Compound  Space group  System  Theory  Remark  Result
AlB3P4  Pmm2  -  PBE+D3(BJ)  -  calculated band gap 0.17 eV
Ga2Li2S3Te  -  two-dimensional crystal, with the lattice vectors of In2Ga2S3Te  HSE06  doubtful: the step to a band edge, which was taken from another method's bands, may not hold here  calculated band gap 0.00 eV
cesium lithium chromate  F-43m  -1.5% (111) biaxial strain  PET-MAD-S 1.6 (machine-learned potential)  -  energy relative to the unstrained structure 2.142 meV atom⁻¹; average in-plane stress (tensile positive) -1.172 GPa
hexagonal rubidium magnesium fluoride  -  under biaxial strain of +2.4% in the (0001) plane, other dimensions fixed  PET-OMat-S (machine-learned potential)  -  energy relative to the unstrained structure 6.384 meV atom⁻¹; average in-plane stress (tensile positive) 2.760 GPa
RbKH4N2  Pm  -  AM05  doubtful: it includes the strain energy of another functional's geometry  formation energy -0.31 eV atom⁻¹
ZrZnK2Se4  F-43m  -  SevenNet-0 (machine-learned potential)  -  lowest Γ-point phonon frequency excluding acoustic modes (imaginary reported as negative) -65.83 cm-1
Pt2Pd2GeNi  Pmmm  -  SevenNet-l3i5 (machine-learned potential)  -  formation energy -0.12 eV atom⁻¹
InAuAs2  P4/mmm  -  GGA-PBE  without LO-TO splitting  highest-frequency Γ mode without LO–TO splitting 171 cm-1